DFT results

NbRu$_2$Ti (Fm$\bar{3}$m) was studied in PET-MAD-S 1.6 (machine-learned potential), where its volume per atom equals 15 Å³ per atom.
Within r2SCAN+D3(BJ), ordered PtSe$_{1.2}$Te$_{0.8}$ (P3m1) (+2.25% strain along the [11$\bar{2}$0] axis, no transverse cell relaxation) is found to have a lowest zone-center optical phonon frequency (negative if imaginary) of 19.62 cm-1.
Within r2SCAN+D3(BJ), 1T-HfS$_2$ (P$\bar{3}$m1) (biaxial ε$_∥$ = +1%, (0001) plane) is found to have a volume per atom of 23 Å³ per atom.
Within r2SCAN+D3(BJ), RbNa$_4$CuO$_2$Se (P4/mmm) is found to have an average electron effective mass of 0.69 mₑ.